According to r2SCAN+rVV10, H adsorbed on clean Mo(110), coverage 21.5 nm⁻² (simulation cell with a 0.84 nm² cross-section parallel to the surface) (remark: from a provisional projection) has a mean H-Mo ICOHP for added hydrogen bonded to 2 Mo of -2.02 eV and an average covalent bond order ICOBI between H and Mo for newly added H bonded to 2 Mo of 0.33.